When Hf5RhSb2(101) [I4/mcm, No. 140] (7.3 Å thick) is calculated with GGA-PBEsol, the electronic density of states near the Fermi level (within about 0.2 eV) is 1.077 states/eV per atom.
When W2Co3Ni3(10-10) [R32, No. 155] (9.7 Å thick) is calculated with GGA-PBEsol, the electronic density of states near the Fermi level (within about 0.2 eV) is 1.024 states/eV per atom.
We ran r²SCAN on a neutral iron-on-zinc antisite (Fe_Zn) in TiFe4Zn [F-43m, No. 216] (24 atoms per supercell, pure elements as reference) (remark: doubtful) and found that its defect formation enthalpy ΔHf is -0.45 eV.
When Al2AsSb(11-20) [P3m1, No. 156] (4.2 Å thick) is calculated with HSE, the surface energy γ is 0.51 J/m².
We ran GGA-PBEsol on Mn2Co4PbSb [P4/mmm] and found that its net spin moment is 1.38 μB per atom.
We ran DFT-LDA on an isolated sheet of AsSeCl [P3m1, No. 156] (layer count 2) (remark: doubtful) and found that its electron affinity (EA) is 4.22 eV.
When CaPd2PAs [I4mm, No. 107] is calculated with PET-OMat-S (machine-learned potential), the mean atomic volume is 18.2 Å³/atom.
We ran r2SCAN+SOC on the (100) surface of Ir4Al [I4/m] (9.0 Å film) and found that its surface energy γ is 3.15 J/m².
We ran GGA-PBEsol on a bismuth-for-tin substitution (Bi_Sn) in Ag2HgSnSe2Te2 [Fmm2, No. 42] (1 of 4 replaced) and found that its electronic density of states near the Fermi level (within about 0.4 eV) is 0.303 states/eV per atom.
When Zr5Ti4Ir4 [I4/m, No. 87] is calculated with GGA-PBEsol, the electronic density of states near the Fermi level (within about 0.4 eV) is 1.019 states/eV per atom.
We ran r2SCAN0 on a neutral missing iodine atom (v_I) (5-fold site) in Li2SnI4 [P-1, No. 2] (35 atoms/cell) and found that its computed occupied-unoccupied gap is 1.900 eV, its total spin magnetic moment of the cell is 1 μ_B and its largest local magnetic moment (spin contribution) is 0.256 μ_B.
When the (11-20) surface of KLaS2 [R-3m] (12.7 Å film) is calculated with r²SCAN, the ionisation energy is 4.58 eV.
We ran r2SCAN+rVV10 on AlSiSe [C2/m] and found that its mean atomic volume is 23.4 Å³/atom.
We ran GGA-PBEsol on a tellurium-for-antimony substitution (Te_Sb) in CdGaSbSe [R3m, No. 160] (1 of 13 replaced) and found that its computed occupied-unoccupied gap is 0.000 eV.
We ran GGA-PBEsol on a gold atom occupying a tellurium lattice site in β-O3Te (12.5% Au-doped) (remark: doubtful) and found that its total spin magnetic moment of the cell is 0.409 μ_B and its largest local magnetic moment (spin contribution) is 0.046 μ_B.
We ran r²SCAN on Sn substituting for Nb in CrTa2NbC4 [R3m] (1 in 4) and found that its lattice parameter along the a axis is 3.149 angstrom, its lattice constant c is 30.20 angstrom, its average bond length at the dopant site (6 nearest neighbors) is 2.264 angstrom and its relative variation of the volume per atom is 1.304 %.
When Li2Cu2TeO6 [C2/m, No. 12] is calculated with PBEsol+DMFT, the largest screened d-shell local moment in the paramagnetic phase is 0.873 μ_B and the largest equal-time local magnetic moment of any d shell is 0.945 μ_B.
We ran HSE on a neutral missing oxygen atom (v_O) (next to 1 Co and 1 Te) in Ba2La2CoTe2O12 [R-3, No. 148] (38 atoms/cell) and found that its computed largest spacing between adjacent energy levels near the Fermi level is 2.796 eV, its computed occupied-unoccupied gap is 2.796 eV, its total spin magnetic moment of the cell is 6 μ_B and its largest local magnetic moment (spin contribution) is 2.694 μ_B.
When IrCuZnGa(100) [I-4m2, No. 119] (5.7 Å thick) is calculated with HSE12, the computed band-gap energy is 0.00 eV.
When CaPtSi [P2_13, No. 198] is calculated with HSE (remark: doubtful: it includes the strain energy of another functional's geometry), the ΔHf is -1.05 eV atom⁻¹.
We ran r²SCAN on BaAu3Ga2 [P6/mmm, No. 191] (remark: doubtful: the k-mesh, or the interpolation on it, may be too coarse) and found that its lattice parameter along the a axis is 6.182 angstrom, its lattice constant c is 3.945 angstrom and its average distance d_avg from Ba to the 18 nearest atoms is 3.634 angstrom.
When Ca2PtAuN [P4/mmm, No. 123] is calculated with SCAN+rVV10, the electronic density of states near the Fermi level (within about 0.4 eV) is 0.411 states/eV per atom.
We ran GGA-PBEsol on BeCdGe2As4 [I-4] and found that its bulk modulus is 68 GPa.
When HfCuGe2(100) [P4/nmm, No. 129] (5.6 Å thick) is calculated with vdW-DF-cx (remark: doubtful: it includes the strain energy of another functional's geometry), the surface energy γ is 2.09 J/m².
When a neutral Zr vacancy in MgZrPdCu [F-43m] (32-atom cell, from the pure elements) is calculated with r2SCAN+SOC (remark: doubtful: it includes the strain energy of another functional's geometry), the defect formation enthalpy ΔHf is 2.75 eV.
We ran GAM on a neutral manganese-on-arsenic antisite (Mn_As) in CaMn2NAs [Cmcm, No. 63] (30 atoms per supercell, pure elements as reference) (remark: doubtful: it includes the strain energy of another functional's geometry) and found that its defect formation enthalpy ΔHf is 3.42 eV.
When a neutral arsenic-on-indium antisite (As_In) (site 5 of 6) in In6GaP4As3 [Cm, No. 8] (42 atoms per supercell, pure elements as reference) is calculated with MACE-MPA-0 (machine-learned potential), the defect formation enthalpy ΔHf is 1.30 eV.
When YGe(100) [Pnma, No. 62] (7.9 Å thick) is calculated with r2SCAN+rVV10, the computed band-gap energy is 0.00 eV. Experiment gives bulk YGe (Cmcm) a band gap of 0 eV (metallic, no gap).
We ran r²SCAN on CaPt2AlGe [P4/nmm] and found that its lattice parameter along the a axis is 4.176 angstrom, its lattice constant c is 10.65 angstrom, its ρ is 9.471 g/cc, its average distance from each atom to its closest neighbor is 2.641 angstrom and its minimum nearest-neighbour distance is 2.481 angstrom.
When CsAlTe2 [C2, No. 5] is calculated with HSE, the computed largest spacing between adjacent energy levels near the Fermi level is 2.965 eV and the computed occupied-unoccupied gap is 2.965 eV.
When ScGeSe [P4/nmm, No. 129] is calculated with GGA-PBEsol, the electronic density of states near the Fermi level (within about 0.4 eV) is 0.409 states/eV per atom, the isotropic shear modulus μ (Hill approximation) is 55.41 GPa, the E_VRH is 136.9 GPa, the elastic stiffness c11 is 178.7 GPa, the elastic stiffness c12 is 59.14 GPa and the elastic stiffness c13 is 43.41 GPa.
We ran PET-MAD-S 1.6 (machine-learned potential) on AgPbAsS3(001) [P2_1/c, No. 14] (7.2 Å thick) and found that its surface energy γ is 0.25 J/m².